At the RPA@r2SCAN level, PtSSe (space group P-3m1) shows a formation enthalpy of -0.4 eV atom⁻¹.
At the r2SCAN level, SnCr3Ge2 (space group P6/mmm) shows an average volume per atom of 16 Å³ per atom.
At the r2SCAN level, InScY2N4 (space group I4/mmm) (pressurized to 6 GPa) shows an average volume per atom of 13 Å³ per atom.
At the PBEsol level, W3NbCN3 (space group P3m1) (remark: without LO-TO splitting) shows a highest phonon wavenumber at q = 0 (without LO–TO splitting) of 703 cm-1.